DFT results

r2SCAN+rVV10 run on one adsorbed Ir atom on an Ru(0001) substrate finished: shortest distance to an Ru atom at the most stable adsorption site = 2.41 Å, adatom height at the lowest-energy site, relative to the outermost atom of the clean surface = 1.76 Å, Bader charge in the ground-state adsorption site = -0.35 e, abs(m_s) of the adatom from Hirshfeld partitioning, lowest-energy adsorption site = 0.00 μ_B, E(hcp) − E(fcc) = -0.394 eV